DFT results

r2SCAN+rVV10 predicts that PtCu2 (#189) (constrained to the NiCu2 lattice) has a density of states N(E) averaged over approximately E_F ± 0.2 eV of 0.386 states/eV per atom.
AM05 gives NiAuIn (Imma) a density of states N(E) averaged over approximately E_F ± 0.2 eV of 0.457 states/eV per atom.
M06-SX predicts that Ti2RuRh (#225) has a density of states N(E) averaged over approximately E_F ± 0.2 eV of 0.440 states/eV per atom and an average Fermi velocity of 5.409 10⁵ m/s.
HSE12+SOC predicts that Mg2SbN (#166) (constrained to the Mg2BiN lattice) has a density of states N(E) averaged over approximately E_F ± 0.2 eV of 0.093 states/eV per atom.
HSE gives TiTa (#74) a density of states N(E) averaged over approximately E_F ± 0.2 eV of 1.339 states/eV per atom and an average Fermi velocity of 3.485 10⁵ m/s.
r2SCAN+D3(BJ) gives HfPtSe2Te2 (Pm) a density of states N(E) averaged over approximately E_F ± 0.2 eV of 0.119 states/eV per atom.
LDA predicts that BaScZn4 (#47) has a density of states N(E) averaged over approximately E_F ± 0.2 eV of 0.702 states/eV per atom.
rSCAN gives RuAl4 (#187) (constrained to the AgAl4 lattice) a density of states N(E) averaged over approximately E_F ± 0.2 eV of 0.473 states/eV per atom.
r²SCAN predicts that YCu2Al (#166) has a density of states N(E) averaged over approximately E_F ± 0.2 eV of 0.386 states/eV per atom, an average Fermi velocity of 6.502 10⁵ m/s, an isotropically averaged Drude plasma energy of 5.138 eV, an ω_p (basal plane) of 5.733 eV, an unscreened plasma frequency along c of 3.667 eV and a ρ × λ (directional average) of 13.81 10⁻¹⁶ Ω m².
vdW-DF predicts that HfTi3CN (Amm2) has a density of states N(E) averaged over approximately E_F ± 0.2 eV of 0.608 states/eV per atom.
r²SCAN gives PdAuCuSn2 (#156) a density of states N(E) averaged over approximately E_F ± 0.2 eV of 0.272 states/eV per atom.
HSE predicts that RuZn3 (#47) has a density of states N(E) averaged over approximately E_F ± 0.2 eV of 0.442 states/eV per atom and an average Fermi velocity of 6.062 10⁵ m/s.
LDA gives Zr3NiO (#63) (biaxially strained by -1% in the (001) plane) a density of states N(E) averaged over approximately E_F ± 0.2 eV of 0.676 states/eV per atom.
r2SCAN+rVV10 gives Al5N2P2As (#160) ([1-100] axis strained uniaxially by -2%) a density of states N(E) averaged over approximately E_F ± 0.2 eV of 0.035 states/eV per atom, a strain energy of 2.767 meV atom⁻¹ and a uniaxial normal stress (compression negative) of -2.731 GPa.
HSE gives Au3AgBi2 (#139) a density of states N(E) averaged over approximately E_F ± 0.2 eV of 0.335 states/eV per atom.
LDA predicts that TiVWSi6 (#42) has a density of states N(E) averaged over approximately E_F ± 0.2 eV of 0.304 states/eV per atom.
HSE12 gives TiAgSn (#194) a density of states N(E) averaged over approximately E_F ± 0.2 eV of 0.484 states/eV per atom.
r2SCAN+rVV10 gives Zn2Ni3Si (#166) a density of states N(E) averaged over approximately E_F ± 0.2 eV of 0.331 states/eV per atom.
GGA-PBEsol gives Ta2Si (#140) (biaxially strained by +1.2% in the (110) plane) a density of states N(E) averaged over approximately E_F ± 0.2 eV of 0.560 states/eV per atom, a strain energy of 5.921 meV atom⁻¹ and a mean in-plane normal stress in the tension-positive convention of 4.795 GPa.
LDA predicts that D019 WCo3 (#194) (biaxially strained by -1% in the (0001) plane) has a density of states N(E) averaged over approximately E_F ± 0.2 eV of 0.959 states/eV per atom, a spin polarization near the Fermi level of -1.28 % and a largest atomic spin magnetic moment of 0.202 μ_B.
vdW-DF-cx predicts that In2Te (Cmcm) (-1% biaxial strain in the (100) plane) has a density of states N(E) averaged over approximately E_F ± 0.2 eV of 0.400 states/eV per atom, a strain energy of 0.850 meV atom⁻¹ and a mean in-plane normal stress in the tension-positive convention of -0.490 GPa.
r²SCAN gives hcp Ru (#194) ([11-20] axis strained uniaxially by -1.5%) a density of states N(E) averaged over approximately E_F ± 0.2 eV of 0.769 states/eV per atom, an average Fermi velocity of 6.829 10⁵ m/s and a uniaxial normal stress (compression negative) of -8.514 GPa.
revTPSS predicts that PdSn2 (#225) has a density of states N(E) averaged over approximately E_F ± 0.2 eV of 0.389 states/eV per atom and an average Fermi velocity of 9.636 10⁵ m/s.
HSE predicts that ZrNbAl4 (#216) ((001) biaxial strain, ε_∥ = +1%, ε_⊥ = 0) has a density of states N(E) averaged over approximately E_F ± 0.2 eV of 0.356 states/eV per atom, a strain energy of 3.408 meV atom⁻¹ and a mean in-plane normal stress in the tension-positive convention of 3.237 GPa.
LDA gives ZrTiAu (#107) (constrained to the ZrTiPd lattice) (remark: doubtful: the average over energy may be far from the value at the Fermi level itself, and can even change the other way) a density of states N(E) averaged over approximately E_F ± 0.2 eV of 0.677 states/eV per atom.
MS-B86bl predicts that Zr6PtSb2 (P-62m) (+2.4% biaxial strain in the (11-20) plane) has a density of states N(E) averaged over approximately E_F ± 0.2 eV of 0.727 states/eV per atom, a strain energy of 15.20 meV atom⁻¹ and a mean in-plane normal stress in the tension-positive convention of 4.477 GPa.
r²SCAN predicts that CoAl3 (#63) (constrained to the AgAl3 lattice) has a density of states N(E) averaged over approximately E_F ± 0.2 eV of 0.539 states/eV per atom.
sX-LDA predicts that WB4 (#194) has a density of states N(E) averaged over approximately E_F ± 0.2 eV of 0.106 states/eV per atom.
r²SCAN gives NbRu2Ni (#123) a density of states N(E) averaged over approximately E_F ± 0.2 eV of 0.798 states/eV per atom and an average Fermi velocity of 4.427 10⁵ m/s.
GGA-PBEsol predicts that GaInNAs (#31) (biaxially strained by -2% in the (001) plane) has a density of states N(E) averaged over approximately E_F ± 0.2 eV of 0.032 states/eV per atom, a strain energy of 5.847 meV atom⁻¹ and a mean in-plane normal stress in the tension-positive convention of -2.543 GPa.
rVV10+U predicts that MgSc2Co2 (#71) (pressure: 1.5 GPa) has a density of states N(E) averaged over approximately E_F ± 0.2 eV of 0.702 states/eV per atom.
r²SCAN predicts that YZrZnCd (#139) has a density of states N(E) averaged over approximately E_F ± 0.2 eV of 0.837 states/eV per atom.